1. Au3In [Pmmn], (001) surface, 10.3 Å film: r2SCAN+SOC density of states within about 0.2 eV of the Fermi level 0.327 states/eV per atom
2. Hf2SeTe3 [Pm]: rVV10 density of states within about 0.2 eV of the Fermi level 0.194 states/eV per atom, shear modulus (Hill average) 19.20 GPa, Young's modulus (Hill average) 47.18 GPa, Poisson's ratio (Hill average) 0.229
3. AlNi5 [No. 189], (10-10) face, film 14.9 angstroms in thickness: r2SCAN+rVV10 density of states within about 0.2 eV of the Fermi level 1.033 states/eV per atom, spin polarisation near the Fermi level -54.34 %, largest spin moment on one atom 0.699 μB
4. Sn3Cu2Au [No. 148], (11-20) face, film 10.9 angstroms in thickness: HSE06 hybrid DFT density of states within about 0.2 eV of the Fermi level 0.322 states/eV per atom
5. GaV3C [No. 63]: HSE12 density of states within about 0.2 eV of the Fermi level 0.306 states/eV per atom
6. GaSb (gallium antimonide), (100)-oriented film, ≈14-Å-thick layer: HSE06 hybrid DFT density of states within about 0.2 eV of the Fermi level 0.326 states/eV per atom
7. WTi2Si2, (101)-oriented film, thickness t ≈ 11 Å (ordered-cell indices), Nb substitution at the outermost Ti sites: DFT (PBEsol) density of states within about 0.2 eV of the Fermi level 0.518 states/eV per atom
8. ZnCaBa [No. 12], (010) face, film 8.9 angstroms in thickness: HSE06 hybrid DFT density of states within about 0.2 eV of the Fermi level 0.815 states/eV per atom
9. CuRh4 [No. 87], (110) face, film 12.6 angstroms in thickness: r2SCAN meta-GGA density of states within about 0.2 eV of the Fermi level 1.291 states/eV per atom
10. AgLa2Si3 [No. 187], (11-20) face, film 4.2 angstroms in thickness: DFT (PBEsol) density of states within about 0.2 eV of the Fermi level 0.586 states/eV per atom
11. Cu2Ti, (10-10)-oriented film, ≈7-Å-thick layer: DFT (PBEsol) density of states within about 0.2 eV of the Fermi level 1.027 states/eV per atom
12. AlAuNiHf [No. 164]: WC density of states within about 0.2 eV of the Fermi level 0.466 states/eV per atom
13. Cu4Pt3 [No. 12], (100) face, film 10.4 angstroms in thickness: HSE12s density of states within about 0.2 eV of the Fermi level 0.337 states/eV per atom
14. TiCoGeSi [Pmn21], (100) surface, 5.7 Å film: r2SCAN meta-GGA density of states within about 0.2 eV of the Fermi level 0.692 states/eV per atom
15. CoZr2Sc [No. 62], (100) face, film 6.2 angstroms in thickness: DFT (PBEsol) density of states within about 0.2 eV of the Fermi level 1.444 states/eV per atom
16. BaIn3Bi, (100) film, about 7 Å thick, with Al for the outermost In: HSE06 hybrid DFT (remark: doubtful) density of states within about 0.2 eV of the Fermi level 0.665 states/eV per atom
17. δ-Ni2Al3: DFT-LDA density of states within about 0.2 eV of the Fermi level 0.266 states/eV per atom
18. Al2Rh3Fe [No. 123], (101) face, film 11.2 angstroms in thickness: N12 density of states within about 0.2 eV of the Fermi level 0.624 states/eV per atom, spin polarisation near the Fermi level -54.00 %, largest spin moment on one atom 3.049 μB
19. In3Se4 [No. 12], (010) face, film 9.9 angstroms in thickness: HSE06 hybrid DFT (remark: doubtful: a missing or small moment may come from starting with too little spin, or none) density of states within about 0.2 eV of the Fermi level 0.081 states/eV per atom
20. Pd3MnMg2 [No. 164], (10-10) face, film 7.6 angstroms in thickness: HSE06 hybrid DFT (remark: not the ground state) density of states within about 0.2 eV of the Fermi level 0.341 states/eV per atom, spin polarisation near the Fermi level -7.68 %
21. VTiGe [No. 62], (001) face, film 12.0 angstroms in thickness: DFT (PBEsol) density of states within about 0.2 eV of the Fermi level 0.888 states/eV per atom
22. SnCo2Zr2 [No. 65]: r2SCAN meta-GGA density of states within about 0.2 eV of the Fermi level 0.749 states/eV per atom
23. V5Se4 [No. 87], (110) face, film 13.0 angstroms in thickness: r2SCAN meta-GGA density of states within about 0.2 eV of the Fermi level 0.688 states/eV per atom
24. SnVZrSe6 [No. 8], nanosheet, layer number N = 1: HSE06+D3(BJ) density of states within about 0.2 eV of the Fermi level 0.196 states/eV per atom, largest spin moment on one atom 1.714 μB